Computed values

Within r²SCAN+rVV10, Ti3CTe [P4/nmm] (remark: the magnetic order is undecided) is found to have a magnetic moment of 0.24 μB per atom.
Nb5CuB3 [Pmc21] was studied in r2SCAN, where its magnetic moment equals 0.00 μB per atom.
AuHfTiO5 [Pbcn] was studied in HSE06, where its magnetic moment equals 0.00 μB per atom.
Within r2SCAN, MgBe2N2 [P-3m1] is found to have a magnetic moment of 0.00 μB per atom.